* Ag2PSe4 (space group Cmcm): r²SCAN (remark: metallic, and in good metals electrons carry most of the heat) bulk over shear modulus 3.52, longitudinal sound speed 2.93 km/s, transverse sound speed 1.33 km/s, mean sound speed 1.50 km/s, Debye temperature 154 K, minimum lattice thermal conductivity 0.37 W/(m K)